the reaction Mo((CH3)3CN)2(N(CH3)2)2* → Mo((CH3)3CN)2(CH3NCH2)(N(CH3)2)* + H* on Mo(110) precovered with 4.6 H per nm² (1.75 nm² cell) was studied in RPBE//rev-vdW-DF2, where its activation barrier from the adsorbed reactant equals 0.45 eV, its energy of the transition state relative to the gas-phase reactant equals 0.12 eV and its energy of the transition state less that on the clean surface, both relative to the gas equals 0.07 eV. the surface reaction CH2C(O)CHCO_ads → CHC(O)CHCO_ads + H_ads on single-crystal Ru(10-11) was studied in rev-vdW-DF2 (remark: this method missed its lab check), where its activation barrier from the adsorbed reactant equals 0.86 eV.